- ordered Ta0.5Nb0.5Se4 (P422), (1 1 0) surface plane, 16.7 Å thick: LDA work function 4.2 eV
- ordered W0.5Mo0.5Si2, (100)-oriented film, t_film ≈ 8 Å, surface ∥ parent {001}_tet: PW91 work function 4.6 eV
- I2 Pb1, substitutional Bi on the Pb site in a sheet, substitution level 1/12: LDA work function 3.9 eV
- Cu1 Mn4 (R-3m), (10-11) surface plane, 6.4 Å thick: PBEsol (remark: doubtful) work function 4.5 eV
- Fe2CoNi (P4/mmm), (110) surface, 8.1 Å film: PBE work function 4.8 eV
- S1 Te1 Ti1 (P3m1), two-dimensional crystal, 3L: rVV10 (remark: doubtful) work function 5.2 eV
- 1T-TiSe2, two-dimensional crystal, 2L: PBE work function 5.4 eV
- CrB-type ZrNi, (0 1 0) surface plane, 9.9 Å thick: PBEsol work function 3.7 eV
- CSi3 (R3m), (11-20) surface, 6.6 Å film: PBE work function 4.8 eV
- WCo (P-6m2), (11-20) surface, 5.4 Å film: PBEsol work function 4.3 eV
- PdNi3, (110) film, about 8 Å thick ({111} on the underlying cubic axes), with Pt for the outermost Pd: r²SCAN work function 5.0 eV
- FeSi-type RuSi, (0 0 1) surface plane, 4.7 Å thick: PBE work function 4.6 eV
- WGe2 (I4/mmm), (110) surface, 14.0 Å film: PBEsol work function 4.5 eV
- As2 B1 Ga1 (R3m), (11-20) surface plane, 5.5 Å thick: PBEsol work function 5.1 eV
- Ru2 Ta1 Ti1 (P4/mmm), (1 1 0) surface plane, 8.7 Å thick: PBEsol work function 4.7 eV
- Bi2 Ge1 Te4, neutral missing Ge atom in a sheet, biaxial strain ε_∥ = +1%, cell size 28 atoms: r²SCAN work function 5.4 eV
- Mn2Fe3, (100) film, about 10 Å thick ({211} on the underlying cubic axes): PBE work function 4.4 eV
- Ag1 Al4 (C2/m), (1 0 0) surface plane, 8.2 Å thick: LDA work function 4.1 eV
- PtHg2GaPb2 (R-3m), (11-20) surface, 7.1 Å film: PBE work function 4.0 eV
- RhPd2 (P-3m1), (0001) surface, 20.2 Å film: r²SCAN work function 5.1 eV
- S2 Se2 Sn1 Ti1, substitutional Bi on the Sn site in a sheet, with 25% bismuth: LDA work function 6.2 eV
- Ge1 N1 V3 (Cmcm), (1 1 0) surface plane, 5.7 Å thick: PBEsol work function 3.9 eV
- FeSi-type OsSi (P213), (001) surface, 4.7 Å film: PW91 work function 5.1 eV
- Fe2 N3 V1 (P3m1), (11-20) surface plane, 6.0 Å thick: PBEsol work function 4.9 eV
- Ru3Pt (Imm2), (100) surface, 5.4 Å film: r²SCAN work function 4.8 eV
- Al1 Cu1 (R-3m), (11-20) surface plane, 7.0 Å thick: vdW-DF work function 4.3 eV
- HfNbSe4 (P2/m), sheet, 2 layers: r²SCAN work function 5.1 eV
- beta-Sn (I4_1/amd), (0 0 1) surface plane, 8.9 Å thick: PBE work function 4.2 eV [experiment: Sn (white tin, I41/amd): work function 4.4 eV]
- ZrTiSn2 (Pmn21), (100) surface, 8.5 Å film: PBE work function 3.8 eV
- Mo1 N2 V1 (P-6m2), (11-20) surface plane, 7.1 Å thick: LDA work function 4.8 eV
- Mo1 Si6 W2 (C222), (0 0 1) surface plane, 19.8 Å thick: PBE work function 4.2 eV
- Fe1 Ni3 (Pmmn), (1 0 0) surface plane, 4.0 Å thick: PBEsol work function 5.1 eV